DFT results

We ran DFT (r2SCAN) on Ga on Zn's site next to interstitial O in InGaZnO4 (space group P2/m) (with its cations ordered, in its lowest form at each charge) (remark: not checked against measurements) and found that its lowest principal value of the elastic dipole (positive if it expands the crystal) (charge -1, Fermi level at the valence band top) is 2.5 eV, its middle principal value of the elastic dipole (positive if it expands the crystal) (charge -1, Fermi level at the valence band top) is 14.3 eV and its highest principal value of the elastic dipole (positive if it expands the crystal) (charge -1, Fermi level at the valence band top) is 17.2 eV.
We ran DD-r²SCAN on Br_O in monoclinic hafnium(IV) oxide (space group P21/c) (lowest formation energy configuration for each q) (remark: not checked against measurements) and found that its lowest principal value of the elastic dipole (positive if it expands the crystal) (charge +3, Fermi level at the valence band top) is 11.7 eV, its middle principal value of the elastic dipole (positive if it expands the crystal) (charge +3, Fermi level at the valence band top) is 13.7 eV and its highest principal value of the elastic dipole (positive if it expands the crystal) (charge +3, Fermi level at the valence band top) is 24.3 eV.
We ran hybrid DFT (HSE06) on the (V_O–B_Si) defect complex in hafnon (hafnium(IV) silicate) (lowest formation energy configuration for each q) (remark: not checked against measurements) and found that its lowest principal value of the elastic dipole (positive if it expands the crystal) (charge +1, Fermi level at the valence band top) is -12.3 eV, its middle principal value of the elastic dipole (positive if it expands the crystal) (charge +1, Fermi level at the valence band top) is -10.6 eV and its highest principal value of the elastic dipole (positive if it expands the crystal) (charge +1, Fermi level at the valence band top) is 0.1 eV.
When the (Mg_Hf–F_O) defect complex in hafnium zirconate (space group Pc) (alloy with ordered site occupancies, energetically preferred defect structure taken separately for each charge) is calculated with DFT (r2SCAN) (remark: not checked against measurements), the lowest principal value of the elastic dipole (positive if it expands the crystal) (charge -1, Fermi level at the valence band top) is -1.5 eV, the middle principal value of the elastic dipole (positive if it expands the crystal) (charge -1, Fermi level at the valence band top) is 1.1 eV and the highest principal value of the elastic dipole (positive if it expands the crystal) (charge -1, Fermi level at the valence band top) is 3.4 eV.
When P on C's site next to interstitial H in 4H-SiC (space group P63mc) (in its lowest form at each charge) is calculated with DFT (r2SCAN) (remark: the pair may not be bound; not checked against measurements), the lowest principal value of the elastic dipole (positive if it expands the crystal) (charge +2, Fermi level at the valence band top) is 20.9 eV, the middle principal value of the elastic dipole (positive if it expands the crystal) (charge +2, Fermi level at the valence band top) is 24.0 eV and the highest principal value of the elastic dipole (positive if it expands the crystal) (charge +2, Fermi level at the valence band top) is 24.8 eV.
We ran RPBE on S_Ti in alpha-titanium (remark: the same calculation in PBEsol missed its lab check) and found that its lowest principal value of the elastic dipole (positive if it expands the crystal) is -13.2 eV, its middle principal value of the elastic dipole (positive if it expands the crystal) is -8.4 eV and its highest principal value of the elastic dipole (positive if it expands the crystal) is 7.6 eV.
When the (H_i–V_As) defect complex in CuAu-I ordered GaInAs2 (alloy with ordered site occupancies, energetically preferred defect structure taken separately for each charge) is calculated with hybrid DFT (HSE06) (remark: not checked against measurements), the lowest principal value of the elastic dipole (positive if it expands the crystal) (charge 0) is -13.2 eV, the middle principal value of the elastic dipole (positive if it expands the crystal) (charge 0) is -2.1 eV and the highest principal value of the elastic dipole (positive if it expands the crystal) (charge 0) is 4.4 eV.
We ran DFT (PBEsol) on Ga_i in alpha-aluminum(III) oxide (space group R-3c) (lowest-energy structure on the migration pathway) (remark: a rival form or path lies close; not checked against measurements) and found that its lowest principal value of the elastic dipole (positive if it expands the crystal) (charge +1, Fermi level at the valence band top) is 25.9 eV, its middle principal value of the elastic dipole (positive if it expands the crystal) (charge +1, Fermi level at the valence band top) is 25.9 eV and its highest principal value of the elastic dipole (positive if it expands the crystal) (charge +1, Fermi level at the valence band top) is 48.3 eV.
When Al_Zn in wurtzite zinc monoxide (space group P63mc) (lowest formation energy configuration for each q) is calculated with DFT (r2SCAN) (remark: not checked against measurements), the lowest principal value of the elastic dipole (positive if it expands the crystal) (charge +1, Fermi level at the valence band top) is -2.0 eV, the middle principal value of the elastic dipole (positive if it expands the crystal) (charge +1, Fermi level at the valence band top) is -1.1 eV and the highest principal value of the elastic dipole (positive if it expands the crystal) (charge +1, Fermi level at the valence band top) is -1.1 eV.
When the (V_Ni–Ge_Ni) defect complex in MnP-type nickel monosilicide (space group Pnma) (lowest-energy structure on the migration pathway) is calculated with DFT (r2SCAN) (remark: a rival form or path lies close; not checked against measurements), the lowest principal value of the elastic dipole (positive if it expands the crystal) is 1.7 eV, the middle principal value of the elastic dipole (positive if it expands the crystal) is 3.2 eV and the highest principal value of the elastic dipole (positive if it expands the crystal) is 7.5 eV.
When the (V_Al–Ag_Al) defect complex in aluminium (space group Fm-3m) (lowest-energy structure on the migration pathway) is calculated with DFT (PBEsol) (remark: this method missed its lab check), the lowest principal value of the elastic dipole (positive if it expands the crystal) is -3.1 eV, the middle principal value of the elastic dipole (positive if it expands the crystal) is -2.4 eV and the highest principal value of the elastic dipole (positive if it expands the crystal) is -2.2 eV.
We ran DFT (r2SCAN) on N_i in baddeleyite (zirconium(IV) oxide) (lowest formation energy configuration for each q) (remark: the supercell may bias an open shell's anisotropy; not checked against measurements) and found that its lowest principal value of the elastic dipole (positive if it expands the crystal) (charge +2, Fermi level at the valence band top) is 2.7 eV, its middle principal value of the elastic dipole (positive if it expands the crystal) (charge +2, Fermi level at the valence band top) is 6.4 eV and its highest principal value of the elastic dipole (positive if it expands the crystal) (charge +2, Fermi level at the valence band top) is 11.0 eV.
We ran hybrid DFT (HSE06) on the (V_Si–Zn_Si) defect complex in diamond cubic elemental silicon (lowest formation energy configuration for each q) and found that its lowest principal value of the elastic dipole (positive if it expands the crystal) (charge 0) is -22.0 eV, its middle principal value of the elastic dipole (positive if it expands the crystal) (charge 0) is -10.6 eV and its highest principal value of the elastic dipole (positive if it expands the crystal) (charge 0) is -10.6 eV.
When the (O_i–V_Ge) defect complex in germanium-I (lowest formation energy configuration for each q) is calculated with DFT (r2SCAN), the lowest principal value of the elastic dipole (positive if it expands the crystal) (charge 0) is -10.4 eV, the middle principal value of the elastic dipole (positive if it expands the crystal) (charge 0) is -10.4 eV and the highest principal value of the elastic dipole (positive if it expands the crystal) (charge 0) is 3.9 eV.
We ran DFT (r2SCAN) on Si on In's site next to a vacancy of In in zinc-blende InP (space group F-43m) (in the lowest form on its migration path) (remark: this method missed its lab check) and found that its lowest principal value of the elastic dipole (positive if it expands the crystal) (charge -2, Fermi level at the valence band top) is -17.3 eV, its middle principal value of the elastic dipole (positive if it expands the crystal) (charge -2, Fermi level at the valence band top) is -16.6 eV and its highest principal value of the elastic dipole (positive if it expands the crystal) (charge -2, Fermi level at the valence band top) is -14.0 eV.
When the (V_Y–Ge_Y) defect complex in cubic yttrium sesquioxide (lowest-energy structure on the migration pathway) is calculated with DFT (PBEsol) (remark: a rival form or path lies close; not checked against measurements), the lowest principal value of the elastic dipole (positive if it expands the crystal) (charge -2, Fermi level at the valence band top) is -6.5 eV, the middle principal value of the elastic dipole (positive if it expands the crystal) (charge -2, Fermi level at the valence band top) is -3.1 eV and the highest principal value of the elastic dipole (positive if it expands the crystal) (charge -2, Fermi level at the valence band top) is 0.6 eV.
We ran DFT (r2SCAN) on As_i in tetragonal rutile tin(IV) oxide (lowest-energy structure on the migration pathway) (remark: depends on the cell's size; a rival form or path lies close; not checked against measurements) and found that its lowest principal value of the elastic dipole (positive if it expands the crystal) (charge +3, Fermi level at the valence band top) is 15.3 eV, its middle principal value of the elastic dipole (positive if it expands the crystal) (charge +3, Fermi level at the valence band top) is 17.7 eV and its highest principal value of the elastic dipole (positive if it expands the crystal) (charge +3, Fermi level at the valence band top) is 28.1 eV.
We ran DD-r²SCAN on interstitial B in C (space group Fd-3m) (in its lowest form at each charge) (remark: a doubtful state) and found that its lowest principal value of the elastic dipole (positive if it expands the crystal) (charge 0) is 14.8 eV, its middle principal value of the elastic dipole (positive if it expands the crystal) (charge 0) is 21.2 eV and its highest principal value of the elastic dipole (positive if it expands the crystal) (charge 0) is 64.9 eV.
When the (P_Si–B_Si) defect complex in beta-trisilicon tetranitride (lowest formation energy configuration for each q) is calculated with DFT (r2SCAN) (remark: the pair may not be bound; not checked against measurements), the lowest principal value of the elastic dipole (positive if it expands the crystal) (charge -2, Fermi level at the valence band top) is -15.3 eV, the middle principal value of the elastic dipole (positive if it expands the crystal) (charge -2, Fermi level at the valence band top) is -5.3 eV and the highest principal value of the elastic dipole (positive if it expands the crystal) (charge -2, Fermi level at the valence band top) is -1.1 eV.
We ran DFT (r2SCAN) on B on Al's site next to interstitial H in wurtzite AlN (space group P63mc) (in its lowest form at each charge) (remark: not checked against measurements) and found that its lowest principal value of the elastic dipole (positive if it expands the crystal) (charge +1, Fermi level at the valence band top) is -12.4 eV, its middle principal value of the elastic dipole (positive if it expands the crystal) (charge +1, Fermi level at the valence band top) is -6.0 eV and its highest principal value of the elastic dipole (positive if it expands the crystal) (charge +1, Fermi level at the valence band top) is 5.9 eV.
When As_i in alpha-quartz silicon(IV) oxide (space group P3221) (lowest-energy structure on the migration pathway) is calculated with DFT (r2SCAN) (remark: a rival form or path lies close; depends on the cell's size; not checked against measurements), the lowest principal value of the elastic dipole (positive if it expands the crystal) (charge -1, Fermi level at the valence band top) is 1.9 eV, the middle principal value of the elastic dipole (positive if it expands the crystal) (charge -1, Fermi level at the valence band top) is 11.9 eV and the highest principal value of the elastic dipole (positive if it expands the crystal) (charge -1, Fermi level at the valence band top) is 16.1 eV.
We ran hybrid DFT (HSE06) on the (V_As–B_Ga) defect complex in zincblende gallium monoarsenide (space group F-43m) (lowest formation energy configuration for each q) and found that its lowest principal value of the elastic dipole (positive if it expands the crystal) (charge +3, Fermi level at the valence band top) is 1.4 eV, its middle principal value of the elastic dipole (positive if it expands the crystal) (charge +3, Fermi level at the valence band top) is 1.4 eV and its highest principal value of the elastic dipole (positive if it expands the crystal) (charge +3, Fermi level at the valence band top) is 8.3 eV.
When the (H_i–F_N) defect complex in wurtzite gallium mononitride (space group P63mc) (lowest formation energy configuration for each q) is calculated with DFT (r2SCAN) (remark: the pair may not be bound; not checked against measurements), the lowest principal value of the elastic dipole (positive if it expands the crystal) (charge +3, Fermi level at the valence band top) is 10.9 eV, the middle principal value of the elastic dipole (positive if it expands the crystal) (charge +3, Fermi level at the valence band top) is 17.9 eV and the highest principal value of the elastic dipole (positive if it expands the crystal) (charge +3, Fermi level at the valence band top) is 20.8 eV.
When the (O_i–Si_Ga) defect complex in beta-gallium sesquioxide (space group C2/m) (lowest formation energy configuration for each q) is calculated with DFT (r2SCAN) (remark: not checked against measurements), the lowest principal value of the elastic dipole (positive if it expands the crystal) (charge +1, Fermi level at the valence band top) is 1.6 eV, the middle principal value of the elastic dipole (positive if it expands the crystal) (charge +1, Fermi level at the valence band top) is 5.3 eV and the highest principal value of the elastic dipole (positive if it expands the crystal) (charge +1, Fermi level at the valence band top) is 17.6 eV.
When the (V_Ti–Pd_Ti) defect complex in C54 titanium disilicide (lowest-energy structure on the migration pathway) is calculated with RPBE (remark: a rival form or path lies close; not checked against measurements), the lowest principal value of the elastic dipole (positive if it expands the crystal) is -8.4 eV, the middle principal value of the elastic dipole (positive if it expands the crystal) is -3.4 eV and the highest principal value of the elastic dipole (positive if it expands the crystal) is 0.1 eV.
We ran RPBE on Ni on Sc's site in L12 Al3Sc (space group Pm-3m) (remark: not checked against measurements) and found that its lowest principal value of the elastic dipole (positive if it expands the crystal) is -3.8 eV, its middle principal value of the elastic dipole (positive if it expands the crystal) is -3.8 eV and its highest principal value of the elastic dipole (positive if it expands the crystal) is 0.6 eV.
We ran DFT (r2SCAN) on the (V_Ru–Mo_Ru) defect complex in hcp elemental ruthenium (space group P63/mmc) (lowest-energy structure on the migration pathway) (remark: a rival form or path lies close; the same calculation in PBEsol missed its lab check) and found that its lowest principal value of the elastic dipole (positive if it expands the crystal) is -6.5 eV, its middle principal value of the elastic dipole (positive if it expands the crystal) is -4.7 eV and its highest principal value of the elastic dipole (positive if it expands the crystal) is -3.4 eV.
We ran RPBE on He_i in body-centered cubic wolfram (lowest-energy structure on the migration pathway) (remark: the same calculation in PBEsol missed its lab check) and found that its lowest principal value of the elastic dipole (positive if it expands the crystal) is 10.7 eV, its middle principal value of the elastic dipole (positive if it expands the crystal) is 11.0 eV and its highest principal value of the elastic dipole (positive if it expands the crystal) is 11.0 eV.
We ran DFT (PBEsol) on S_Ti in B1 titanium(IV) carbide (remark: not checked against measurements) and found that its lowest principal value of the elastic dipole (positive if it expands the crystal) is 2.1 eV, its middle principal value of the elastic dipole (positive if it expands the crystal) is 2.1 eV and its highest principal value of the elastic dipole (positive if it expands the crystal) is 5.7 eV.
When Cr on Si's site in Si2N2O (space group Cmc21) (in its lowest form at each charge) is calculated with hybrid DFT (HSE06) (remark: the supercell may bias an open shell's anisotropy; not checked against measurements), the lowest principal value of the elastic dipole (positive if it expands the crystal) (charge -1, Fermi level at the valence band top) is 5.6 eV, the middle principal value of the elastic dipole (positive if it expands the crystal) (charge -1, Fermi level at the valence band top) is 8.6 eV and the highest principal value of the elastic dipole (positive if it expands the crystal) (charge -1, Fermi level at the valence band top) is 16.0 eV.
We ran hybrid DFT (HSE06) on F_i in bixbyite diindium trioxide (lowest formation energy configuration for each q) (remark: the same atoms are lower as another defect; the supercell may bias an open shell's anisotropy; not checked against measurements) and found that its lowest principal value of the elastic dipole (positive if it expands the crystal) (charge +1, Fermi level at the valence band top) is 5.1 eV, its middle principal value of the elastic dipole (positive if it expands the crystal) (charge +1, Fermi level at the valence band top) is 10.8 eV and its highest principal value of the elastic dipole (positive if it expands the crystal) (charge +1, Fermi level at the valence band top) is 15.1 eV.
We ran RPBE on the (V_Co–Ru_Co) defect complex in CaF2-type cobalt disilicide (lowest-energy structure on the migration pathway) (remark: a rival form or path lies close; not checked against measurements) and found that its lowest principal value of the elastic dipole (positive if it expands the crystal) is -2.1 eV, its middle principal value of the elastic dipole (positive if it expands the crystal) is 1.1 eV and its highest principal value of the elastic dipole (positive if it expands the crystal) is 3.3 eV.